DFT results

Within PBEsol+U, S3TeZn4 (space group P-43m) (remark: doubtful: it includes the strain energy of another functional's geometry) is found to have a ΔE_mix vs. F-43m ZnS and F-43m ZnTe of 51.53 meV per atom.